Simulation summary

Crystal	Space group	Case	Functional	Remark	Result
Bi2Ti2O7	Fd-3m	(411) surface	r²SCAN	perhaps lowered by a distortion	surface energy 0.97 J/m2
orthorhombic La2TiO5 (100) covered by tetragonal Si3Ge (110) [diamond structure (100)], fit 3	-	-	r²SCAN+rVV10 with HSE06 band edges	-	valence offset (film less substrate) 3.90 eV; conduction offset (film less substrate) -0.369 eV
trirutile MgSb2O6 (001) on cubic BaSnO3 (100), fit 2	-	-	r²SCAN+rVV10	-	work of separation 1.88 J/m²; shortest distance across 1.93 Å; interface dipole 1.11 eV
tetragonal InGaP2 (100) [zincblende (110)] on orthorhombic OsP2 (101)	-	-	r²SCAN+rVV10	-	work of separation 1.71 J/m²; shortest distance across 2.19 Å; interface dipole -0.384 eV
CaAs2P	P-1	-	r²SCAN	-	bulk modulus 46 GPa
orthorhombic BaTiO3 (100) covered by cubic RbF (100)	-	-	r²SCAN+rVV10 with HSE06 band edges	-	valence offset (film less substrate) -2.55 eV; conduction offset (film less substrate) 1.68 eV
MgAl2Se4 on SnSe2	-	-	r²SCAN+rVV10	unreliable, as it has next to no gap	binding energy 11.8 meV/Å²; spacing 3.67 Å; interface dipole -0.256 eV
P4/nmm AcOCl(001) on Fd-3m Si(100)	-	-	r²SCAN+rVV10	-	shortest distance across 2.39 Å; interface dipole -0.595 eV